Calculated properties

Task: estimate the LDA result for polar orthorhombic (Pca21) ZrO2 with Se on 1.56% of the anion sites (σ = 0, Zr<sub>32</sub>O<sub>63</sub>Se simulation cell, monodomain, direction 1 = longest axis, direction 3 = +P defined from the fluorite structure) (remark: not checked against measurements).
Answer: elastic constant C<sub>44</sub> 81 GPa, elastic constant C<sub>55</sub> 91 GPa and elastic constant C<sub>66</sub> 125 GPa

Q: What does r²SCAN give for germanium-doped Hf<sub>0.25</sub>Zr<sub>0.75</sub>O<sub>2</sub> in the polar Pca2_1 phase, Ge on 6.25% of cation sites (zero stress, single Zr<sub>23</sub>Hf<sub>7</sub>Ge<sub>2</sub>O<sub>64</sub> SQS, single domain, axis 1 ∥ long axis, axis 3 ∥ P (fluorite reference)) (remark: not checked against measurements)?
A: The elastic constant C<sub>44</sub> is 78 GPa, the elastic constant C<sub>55</sub> is 55 GPa and the elastic constant C<sub>66</sub> is 96 GPa.

Q: What does r²SCAN+rVV10 give for Ta- and N-doped o-HfO<sub>2</sub> (Pca2₁), Ta on 6.25% of cation sites and N on 3.12% of anion sites (zero stress, single Hf<sub>30</sub>Ta<sub>2</sub>O<sub>62</sub>N<sub>2</sub> SQS, single domain, axis 1 ∥ long axis, axis 3 ∥ P (fluorite reference)) (remark: not checked against measurements)?
A: The elastic constant C<sub>44</sub> is 98 GPa, the elastic constant C<sub>55</sub> is 99 GPa and the elastic constant C<sub>66</sub> is 140 GPa.

Q: What does r²SCAN+rVV10 give for titanium-doped Hf<sub>0.5</sub>Zr<sub>0.5</sub>O<sub>2</sub> in the polar Pca2_1 phase, Ti on 12.5% of cation sites (Hf<sub>14</sub>Zr<sub>14</sub>Ti<sub>4</sub>O<sub>64</sub> SQS (one configuration), (111) film, in-plane strain 0% biaxial, single domain, long axis labelled 1, polarization axis labelled 3 with its sense taken from the fluorite parent) (remark: not checked against measurements)?
A: The elastic constant C<sub>44</sub> is 86 GPa, the elastic constant C<sub>55</sub> is 79 GPa and the elastic constant C<sub>66</sub> is 124 GPa.

Task: estimate the PBEsol result for Pca21-phase HfO<sub>2</sub> doped with 12.5% Al and 6.25% Si (cation-site basis) and containing 3.12% compensating O vacancies (O-site basis) (zero stress, single Hf<sub>26</sub>Al<sub>4</sub>Si<sub>2</sub>O<sub>62</sub> SQS, single domain, axis 1 ∥ long axis, axis 3 ∥ P (fluorite reference)) (remark: not checked against measurements).
Answer: elastic constant C<sub>44</sub> 66 GPa, elastic constant C<sub>55</sub> 46 GPa and elastic constant C<sub>66</sub> 82 GPa

Task: estimate the HSE06 result for polar orthorhombic Hf<sub>0.5</sub>Zr<sub>0.5</sub>O<sub>2</sub> (space group 29) with cation-site Y at 18.8% and compensating O vacancies on 4.69% of the O sublattice (zero stress, single Hf<sub>13</sub>Zr<sub>13</sub>Y<sub>6</sub>O<sub>61</sub> SQS, single domain, axis 1 ∥ long axis, axis 3 ∥ P (fluorite reference)) (remark: not checked against measurements; the polar phase is strongly distorted; a more distorted form of the stress-free polar phase is lower).
Answer: elastic constant C<sub>44</sub> 70 GPa, elastic constant C<sub>55</sub> 59 GPa and elastic constant C<sub>66</sub> 85 GPa

Q: What does r²SCAN+rVV10 give for polar orthorhombic (Pca21) ZrO2 (stress-free, single domain, axis 1 the long one and 3 along the polarization as counted from fluorite) (remark: not checked against measurements)?
A: The elastic constant C<sub>44</sub> is 88 GPa, the elastic constant C<sub>55</sub> is 91 GPa and the elastic constant C<sub>66</sub> is 127 GPa.

Task: estimate the r²SCAN result for polar orthorhombic (Pca21) Hf0.5Zr0.5O2 with Ni on 9.38% of the cation sites and compensating vacancies on 4.69% of the O sites (stress-free, one quasi-random Zr15Hf14Ni3O61 cell, single domain, axis 1 the long one and 3 along the polarization as counted from fluorite) (remark: not checked against measurements).
Answer: elastic constant C<sub>44</sub> 64 GPa, elastic constant C<sub>55</sub> 66 GPa and elastic constant C<sub>66</sub> 84 GPa